First-principles data

α-cristobalite SiO2(101) surface with 4.9 Si-CH3 groups per nm², etch step (*O)3Si(CH3) + HF(g) + H2O(g) → (*O)2SiF(CH3) + *OH + H2O(g) (HF breaking the Si-O back bond, with H2O as the proton's relay), A_cell = 1.63 nm² | HSE06-D3(BJ)//r²SCAN+rVV10 with a ωB97M-V cluster correction (remark: not checked against measurements; a better way to the gas may need less) | E_des of the gaseous product: 0.16 eV
(0001) face of β-Si3N4 bearing 6.0 NH2 and 6.0 NH per 100 Å², reaction N-H* + N-B(NH2)2* → (N)2B(NH2)* + NH3 (condensation; following N-H* + BCl3 → N-BCl2* + HCl and then N-BCl2* + NH3 → N-BCl(NH2)* + HCl and then N-BCl(NH2)* + NH3 → N-B(NH2)2* + HCl; the grafted B is bonded to one NH of the surface), A_cell = 1.50 nm² | RPBE//r²SCAN+rVV10 (remark: not checked against measurements; includes a rearrangement after desorption) | energy required to desorb the gaseous product: -0.78 eV
Si(100)-(2×1)-H with singly H-terminated dimer atoms, reaction Si-H* + Co(iPr-amd)2 → Si-Co(iPr-amd)* + HiPr-amd (ligand exchange on a hydrogen-ended surface; iPr-amd = N,N'-diisopropylacetamidinato), in-plane supercell area 1.18 nm² | RPBE//r²SCAN+rVV10 (remark: not checked against measurements) | ΔE_des of the gaseous product: -0.90 eV